[r2SCANh] ordered Mg0.125Cd0.875S0.125Se0.875 in P3m1, No. 156, zinc substitutional on cadmium (Zn_Cd) (site 6 of 7), 1 in every 21 substituted: computed widest gap near the Fermi level = 1.814 eV, computed gap between filled and empty levels = 1.814 eV